First-principles data

Rh4NiIn5 in P4/mmm by r²SCAN-L → D(E) averaged from about 0.2 eV below to about 0.2 eV above E_F 0.449 states/eV per atom
Au8Ga2Sb in C2/m, (110) surface, 7.5 Å film by BEEF-vdW (remark: doubtful) → D(E) averaged from about 0.2 eV below to about 0.2 eV above E_F 0.277 states/eV per atom
RuIr8, thin (110)-oriented layer, roughly 12 Å in thickness, a {100} face of the cubic parent, outermost iridium substituted with nickel by HSE06 → D(E) averaged from about 0.2 eV below to about 0.2 eV above E_F 0.735 states/eV per atom
ThCuAsO in P4/nmm by LDA → D(E) averaged from about 0.2 eV below to about 0.2 eV above E_F 0.055 states/eV per atom
(001)-oriented TiTa surface in P4/nmm, d_slab = 6.4 Å by LDA → D(E) averaged from about 0.2 eV below to about 0.2 eV above E_F 1.191 states/eV per atom
(10-10)-oriented U2Co3Si surface in P6_3/mmc, d_slab = 4.4 Å by LDA → D(E) averaged from about 0.2 eV below to about 0.2 eV above E_F 2.012 states/eV per atom, spin polarization near the Fermi level 38.82 %, highest spin magnetic moment among all atomic sites 1.502 μB
(001)-oriented FeCoNi surface in Pnma, d_slab = 14.9 Å by optPBE-vdW → D(E) averaged from about 0.2 eV below to about 0.2 eV above E_F 1.024 states/eV per atom, spin polarization near the Fermi level -65.23 %, highest spin magnetic moment among all atomic sites 2.889 μB
Ti3Mo3Ge2Si in P-62m by PBEsol → D(E) averaged from about 0.2 eV below to about 0.2 eV above E_F 0.827 states/eV per atom, Voigt–Reuss–Hill shear modulus 80.49 GPa, VRH Young's modulus 211.3 GPa, stiffness matrix element C11 305.7 GPa, stiffness matrix element C12 155.3 GPa, stiffness matrix element C13 127.1 GPa
Pt2CuIn4 in R-3m, (11-20) surface, 8.6 Å film by r²SCAN+SOC → D(E) averaged from about 0.2 eV below to about 0.2 eV above E_F 0.423 states/eV per atom
(100)-oriented NiAu5 surface in C2/m, d_slab = 13.1 Å by PBEsol → D(E) averaged from about 0.2 eV below to about 0.2 eV above E_F 0.557 states/eV per atom
Cd2SSe in Pmmn by PBEsol → D(E) averaged from about 0.2 eV below to about 0.2 eV above E_F 0.213 states/eV per atom
ScZr3Ru4 in R-3m, (10-10) surface, 5.3 Å film by vdW-DF-C09 → D(E) averaged from about 0.2 eV below to about 0.2 eV above E_F 0.857 states/eV per atom
(100)-oriented Cd2SeTe surface in P4/nmm, d_slab = 6.3 Å by PBEsol → D(E) averaged from about 0.2 eV below to about 0.2 eV above E_F 0.374 states/eV per atom
TiMo3 in Fm-3m by HSE06 → D(E) averaged from about 0.2 eV below to about 0.2 eV above E_F 0.689 states/eV per atom, ⟨v_F⟩ 6.400 10⁵ m/s
(10-10)-oriented MgSc2N surface in P6_3/mmc, d_slab = 8.3 Å by HSE06 → D(E) averaged from about 0.2 eV below to about 0.2 eV above E_F 0.662 states/eV per atom
InBP2 in R3m, (11-20) surface, 5.4 Å film by PBEsol → D(E) averaged from about 0.2 eV below to about 0.2 eV above E_F 0.303 states/eV per atom
Ni4Zn, (110) film, about 12 Å thick ({210} on the underlying cubic axes), with Pt for the outermost Ni by HISS → D(E) averaged from about 0.2 eV below to about 0.2 eV above E_F 0.217 states/eV per atom, spin polarization near the Fermi level 7.97 %, highest spin magnetic moment among all atomic sites 0.941 μB
Ni2AuGa, thin (100)-oriented layer, slab thickness of about 9 Å, indexed in the ordered cell, Ni atoms nearest the surface replaced with Pt by r2SCAN → D(E) averaged from about 0.2 eV below to about 0.2 eV above E_F 0.476 states/eV per atom
PdNi2Ge2 in Pm by BLYP → D(E) averaged from about 0.2 eV below to about 0.2 eV above E_F 0.470 states/eV per atom
(11-20)-oriented Ti2SnN surface in R3m, d_slab = 9.2 Å by MS-B86bl → D(E) averaged from about 0.2 eV below to about 0.2 eV above E_F 0.568 states/eV per atom
IrSnS4 in P2/m, sheet, 1 layer by r²SCAN-L → D(E) averaged from about 0.2 eV below to about 0.2 eV above E_F 0.937 states/eV per atom
Sc2Cu2Sn in Cmmm by r2SCAN → D(E) averaged from about 0.2 eV below to about 0.2 eV above E_F 0.726 states/eV per atom
NbIrB3 in Cmcm, (001) surface, 7.9 Å film by r2SCAN → D(E) averaged from about 0.2 eV below to about 0.2 eV above E_F 0.279 states/eV per atom
YMn2PN in Cmcm by PBEsol (remark: doubtful: it relaxed to a cell whose proportions differ from the given one's by over 8%) → D(E) averaged from about 0.2 eV below to about 0.2 eV above E_F 0.745 states/eV per atom, spin polarization near the Fermi level -27.07 %, Voigt–Reuss–Hill shear modulus 95.95 GPa, VRH Young's modulus 250.0 GPa, highest spin magnetic moment among all atomic sites 0.500 μB, ν_H 0.303
SrMgPd2Ga in I-4m2 by r2SCAN → D(E) averaged from about 0.2 eV below to about 0.2 eV above E_F 0.441 states/eV per atom
(100)-oriented CaNiPN surface in P4/nmm, d_slab = 9.0 Å by LDA → D(E) averaged from about 0.2 eV below to about 0.2 eV above E_F 0.440 states/eV per atom
(10-10)-oriented Zr3Rh2PdAl3 surface in P-62m, d_slab = 18.5 Å by r²SCAN+SOC → D(E) averaged from about 0.2 eV below to about 0.2 eV above E_F 0.596 states/eV per atom
(110)-oriented MgFe4Rh5 surface in P4/mmm, d_slab = 8.4 Å by r2SCAN → D(E) averaged from about 0.2 eV below to about 0.2 eV above E_F 0.436 states/eV per atom, spin polarization near the Fermi level -51.07 %, highest spin magnetic moment among all atomic sites 3.478 μB
Au6CuIn2 in P42/mnm, (100) surface, 8.8 Å film by PBEsol → D(E) averaged from about 0.2 eV below to about 0.2 eV above E_F 0.381 states/eV per atom
(001)-oriented Ni6AuZn5 surface in P2/m, d_slab = 18.7 Å by HSE06 → D(E) averaged from about 0.2 eV below to about 0.2 eV above E_F 0.248 states/eV per atom
(110)-oriented UNi2In surface in Fm-3m, d_slab = 4.5 Å by r2SCAN → D(E) averaged from about 0.2 eV below to about 0.2 eV above E_F 1.037 states/eV per atom, spin polarization near the Fermi level 72.89 %, highest spin magnetic moment among all atomic sites 2.409 μB
TiCrAlC in P-6m2 by PBEsol → D(E) averaged from about 0.2 eV below to about 0.2 eV above E_F 0.686 states/eV per atom, Voigt–Reuss–Hill shear modulus 125.1 GPa, VRH Young's modulus 301.4 GPa, stiffness matrix element C11 335.1 GPa, stiffness matrix element C12 79.63 GPa, stiffness matrix element C13 97.98 GPa